Simulation summary

crystal  method  remark  activation energy relative to the separately adsorbed reactants [eV]
step from cyclo[CCH2CH2CHCHCH2CH2CH]* and O* (initial state) to cyclo[CCH2CH2CHCHCH2CHCH]* and OH* (final state) on the Rh(100) facet  optB88-vdW//rev-vdW-DF2  the same calculation in rev-vdW-DF2 missed its lab check  1.06